SrAgBeF5 (Cmcm) was studied in r2SCAN, where its mh* (∥ c) equals 1.7 m0.
Within r2SCAN, Ag2Si2O5 (Pbcn) is found to have a hole eff. mass (b direction) of 2.5 m0, a mh* (∥ a) of 4.1 m0 and a mh* (∥ c) of 6.2 m0.
RbAc2PaS6 (R3) was studied in r²SCAN+rVV10, where its ab-plane hole mass equals 3.9 m0 and its mh* (∥ c) equals 4.1 m0.
Within r²SCAN+rVV10, Cs2RbPb2Cl7 (I4/mmm) is found to have an ab-plane hole mass of 0.27 m0.
Within r²SCAN+rVV10, LiTeO2Cl (P21/m) is found to have a hole mass 6° off [10−1] of 0.74 m0, a hole eff. mass (b direction) of 4.4 m0 and a hole mass 7° off [101] of 12 m0.
Within r2SCAN, CuAs2O4 (P42/mbc) is found to have a mh* (∥ c) of 1.0 m0.
Within r²SCAN+U, Ba3Ti2VO8 (P-3m1) is found to have an ab-plane hole mass of 5.8 m0.
Bi5Al3Cl12 (R-3c) was studied in r²SCAN+rVV10, where its ab-plane hole mass equals 11 m0 and its mh* (∥ c) equals 4.3 m0.
AgPaCl6 (C2/m) was studied in r²SCAN+rVV10, where its hole mass 2° off [101] equals 0.63 m0, its hole eff. mass (b direction) equals 4.1 m0 and its hole effective mass along [10−1] equals 31 m0.
Within r2SCAN, RbSbB2O6 (Cc) is found to have a hole effective mass at 10 degrees from the crystallographic a direction of 3.2 m0, a hole eff. mass (b direction) of 5.2 m0 and a hole effective mass at 10° from the c* axis of 5.6 m0.
Rb3Sm(BO3)2 (P-3m1) was studied in r2SCAN, where its ab-plane hole mass equals 1.7 m0.
PrGdCu2O2Se2 (P4mm) was studied in r2SCAN, where its ab-plane hole mass equals 0.68 m0 and its mh* (∥ c) equals 3.5 m0.
TlMnScSe3 (Cmcm) was studied in r²SCAN+rVV10, where its hole eff. mass (b direction) equals 0.74 m0, its mh* (∥ a) equals 1.1 m0 and its mh* (∥ c) equals 1.5 m0.
K2Cu2PaS4 (C2/m) was studied in r2SCAN, where its hole eff. mass (b direction) equals 0.26 m0, its valence-band hole effective mass at an angle of 15° to c equals 3.5 m0 and its mh* (15° from a*) equals 10 m0.
1111-type CaFeAsF was studied in r2SCAN, where its ab-plane hole mass equals 0.48 m0.
Within r2SCAN, AgV2O6 (C2/c) is found to have a hole mass 20° off [101] of 2.0 m0, a hole eff. mass (b direction) of 5.4 m0 and a hole mass 17° off [10−1] of 8.2 m0.